Computed values

compound  symmetry  system  functional  remark  result
BaIrGe  P4/nmm, #129  -  SOGGA  doubtful: it relaxed to a cell whose proportions differ from the given one's by over 8%  density of states within about 0.2 eV of the Fermi energy 0.719 states/eV per atom
ordered PtSi0.5Sn0.5  Fdd2, #43  -  SOGGA  -  enthalpy of formation -0.6 eV/atom
C3H3BrN2S3  P2_1/m, #11  -  r2SCAN+rVV10  -  calculated E_gap 1.6 eV
Y2PbC  P63/mmc  on the lattice of Y2SnC  DFT (r2SCAN)  -  ⟨d_NN⟩ 2.699 Å; mean distance between the lead site and the 12 closest atoms 3.490 Å
antifluorite K2ReCl6  Fm-3m  -  PBEsol+SOC  not the ground state  net magnetic moment μ 0.3 Bohr magnetons per atom
Ta4ReWMnCr  Pmm2, #25  -  hybrid DFT (HSE06)  -  calculated E_gap 0.0 eV
NbMo8  I4/mmm, #139  ε_biax = -0.5% in the (001) plane  DFT (r2SCAN)  -  density of states within about 0.2 eV of the Fermi energy 0.525 states/eV per atom; energy relative to the unstrained structure 1.297 meV/atom; ⟨σ_∥⟩ (tension positive) -2.694 GPa
C6H6N2O2  Pna2_1, #33  -  HSE06+D3  -  lowest optical phonon frequency at Γ (imaginary shown as negative) 36.04 cm-1
HfZr5C6  P6/mmm, #191  -  HISS+SOC  -  density of states within about 0.4 eV of the Fermi energy 0.284 states/eV per atom
HfTiNbSn  P4mm, #99  ε_biax = -1.6% in the (001) plane  DFT (PBEsol)  -  density of states within about 0.2 eV of the Fermi energy 0.701 states/eV per atom; average Fermi velocity 3.942 10⁵ m/s; energy relative to the unstrained structure 6.423 meV/atom; ⟨σ_∥⟩ (tension positive) -3.264 GPa
Cu2Zn2F7  C2/m, #12  keeping the Ag2Zn2F7 lattice  hybrid DFT (HSE06)  -  calculated E_gap 0.2 eV
tetragonal BaTiO3  P4mm, #99  +5.4% shear deformation between [100] and [001]  SCAN  -  median ħω of optical transitions 7.207 eV; energy relative to the unstrained structure 12.35 meV/atom; shearing stress 5.843 GPa